Computed values

An In atom (bonded to 6 O; to 7 O without the defect; 2.32 Å from the defect) at an O vacancy (charge +2; the missing O was bonded to 4 In; nearest metals In at 2.1 Å, In at 2.3 Å, In at 2.6 Å, In at 2.7 Å and In at 3.3 Å) in amorphous-phase In₂O₃ was studied in LAK on r2SCAN geometries (remark: such values missed their lab check, which had only other elements; a learned potential made the glass), where its ¹¹⁵In quadrupolar coupling constant C_Q equals 124 MHz.